Simulation summary

At the PBEsol on HSE06 geometries level, Hf on Al's site next to a vacancy of Al in wurtzite AlN (space group P63mc) (charge 0, spin 1, about Cs symmetry, nucleus: N with 4 Al at 1.89 to 1.90 Å, 2.9 Å from the atom with the most spin, mean of 2 alike) shows an isotropic hyperfine parameter A$_{iso}$ of ¹⁴N of 1.48 MHz, a dipolar hyperfine coupling T of ¹⁴N (A∥ = A$_{iso}$ + 2T) of 1.40 MHz, a ¹⁴N quadrupole coupling constant e²qQ/h of 0.11 MHz and a net unpaired spin inside the atomic Voronoi polyhedron of 0.051 electrons. According to PBEsol on HSE06 geometries, a Fe–S defect pair (FeGa–SN) in hexagonal gallium nitride (charge +1, spin 5/2, about C3v symmetry, nucleus: N with 1 Fe at 1.93 Å and 3 Ga at 1.94 to 1.96 Å, 1.93 Å from the atom with the most spin, mean of 3 alike) has an isotropic hyperfine parameter A$_{iso}$ of ¹⁴N of 3.12 MHz, a dipolar hyperfine coupling T of ¹⁴N (A∥ = A$_{iso}$ + 2T) of 0.85 MHz, a ¹⁴N quadrupole coupling constant e²qQ/h of -1.01 MHz and a net unpaired spin inside the atomic Voronoi polyhedron of 0.221 electrons. According to HSE, a N-on-B antisite (NB) in h-boron nitride (space group P6$_3$/mmc) (at the measured lattice, charge -1, spin 1/2, about Cs symmetry, nucleus: N with 2 N at 1.42 Å, part of the defect and with the most spin) (remark: a lower, rearranged state exists) has an isotropic hyperfine parameter A$_{iso}$ of ¹⁴N of 53.5 MHz, a dipolar hyperfine coupling T of ¹⁴N (A∥ = A$_{iso}$ + 2T) of 37.9 MHz, a ¹⁴N quadrupole coupling constant e²qQ/h of 4.87 MHz, an asymmetry of the EFG tensor of 0.13, a net unpaired spin inside the atomic Voronoi polyhedron of 0.616 electrons and a s contribution to the site's PAW-sphere spin magnetisation of 0.026 electrons.